{"compound": "α-Al2O3", "space_group": "#167", "system": "yttrium–yttrium complex (YAl–YAl), charge +2, spin 1, about C1 symmetry, nucleus: O with 2 Al at 1.86 to 1.95 Å and 2 Y at 2.13 to 2.25 Å, 6.0 Å from the atom with the most spin", "method": "r2SCAN on HSE06 geometries", "e²qQ/h for ¹⁷O [MHz]": -4.30, "net spin within the atom's Voronoi cell [electrons]": 0.281}